Simulation summary

1. tetragonal lutetium iridium germanide LuIr2Ge (#139), ISPIN = 1: PBE volume 18.6 Å³ per atom
2. monoclinic VP2O7 (#5), bands: r2scan: constrained RPA (on r2SCAN's bands without spin) repulsion U in the frontier d bands by constrained RPA 4.1 eV, Hund's coupling J in the frontier d bands by constrained RPA 0.43 eV, ratio U/W of the frontier d bands by constrained RPA 6.40, ratio of the cost of moving an electron between two ions to its orbitals' spread by hopping 5.31
3. cubic cesium copper aluminum fluoride Cs2CuAlF6 (#225): HSE06 calculated least direct gap 4.17 eV
4. tetragonal lanthanum copper platinum selenide LaCuPt2Se4 (#131): r2SCAN+rVV10 density 8.68 g/cm³, cohesive energy 4.79 eV/atom, states at Fermi level 0.244 per eV per atom
5. LuHfTaO6 (P-1): r2SCAN magnetic moment 0.00 μB per atom
6. orthorhombic strontium ruthenium rhodium silicide Sr2Ru3RhSi4 (#21): r2SCAN calculated band gap 0.00 eV
7. monoclinic holmium cobalt protactinium oxide Ho2CoPa4O14 (#5): r2SCAN+U (remark: 4f moments left out) magnetic moment 0.00 μB per atom
8. cubic PtCs2Kr (#225): r2SCAN+rVV10 density 6.20 g/cm³, cohesive energy 1.98 eV/atom
9. orthorhombic potassium vanadium fluoride KVF4 (#63): r2SCAN+U density 3.01 g/cm³
10. tetragonal manganese metavanadate (#139): PBE+U largest atomic moment 4.02 μB, magnetisation 0.00 T, lead of parallel spins over the best other order -3 meV per magnetic atom
11. CsSn2Br5 (I4/mcm): r2SCAN+rVV10 share of Sn s in the valence edge 24 %
12. tetragonal sodium cobalt nitride Na2CoN (#123): r2SCAN largest atomic moment 1.37 μB, magnetisation 0.00 T, lead of parallel spins over the best other order -325 meV per magnetic atom